With r²SCAN+rVV10, we obtain for (Y, Mo)-codoped t-HfO2 (P42/nmc) with dopants on 6.25% and 3.12% of cation sites, respectively (fully relaxed Hf29Y2MoO64 supercell, one special quasi-random structure) (remark: the cell is held, and may deform if free) an effective polar-mode frequency of 180 cm-1.
Calculations on the surface reaction HCOOH_ads → HCO_ads + OH_ads on Ru(0001) with a Cl precoverage of 5.9 × 10¹⁴ atoms/cm² (slab cell with a surface area of 1.02 nm²) with RPBE//rev-vdW-DF2 (remark: the barrier may be too high, as the path starts above the reactants' lowest state; any barrier to entering the layer is left out) yield an apparent activation barrier, referenced to the gas-phase reactant of 1.17 eV.